compound & space group & case & method & remark & top zone-centre optical mode [cm⁻¹] \\
\hline
TiAuB & #164 & - & MACE-MPA-0 (machine-learned potential) & without LO-TO splitting & 762 \\
Lu2TaN3O & Immm & - & HISS & without LO-TO splitting & 828 \\
Li2BaGeS3Se & #8 & - & PET-OMat-S (machine-learned potential) & without LO-TO splitting & 370 \\
Co2Pd2Pt3 & #44 & - & PET-OMat-S (machine-learned potential) & without LO-TO splitting & 198 \\
CuInSi2O6 & R3 & - & MACE-MPA-0 (machine-learned potential) & without LO-TO splitting & 725 \\
CrAu2 & Pnma & - & GGA-PBEsol & not the ground state; without LO-TO splitting & 211 \\
La2GeBr2 & P-3m1 & - & PET-OMAD-S+D3(BJ) (machine-learned potential) & doubtful: it relaxed to a cell whose proportions differ from the given one's by over 8%; without LO-TO splitting & 163 \\
MgZn2O3 & #156 & +2.4% [11-20] uniaxial strain, lateral dimensions fixed & GGA-PBEsol & without LO-TO splitting & 590 \\